DFT results

* amorphous InGaZnO4 with 6.9 OH per nm², surface Ga atom (bonded to 3 O, and to N of the adsorbate; 0.9 Å below the adsorbate-free surface's top heavy atom) beside reacted Hf(NEtMe)4 (turned into C12H33HfN4 (with H from the slab, on Ga and O)), coverage 0.43 per nm²: PBEsol ΔSCF on r2SCAN+rVV10 geometries (remark: its lab check passed, but had no case like this; one small patch, and a learned potential made the glass; the surface is metastable, as it has a lower form; its calibration, in a metal, may not carry over; other products may be lower) binding energy E_b of the gallium 2p3/2 level with respect to the vacuum level of the surface without adsorbates (calibrated to one measured line) 1121.69 eV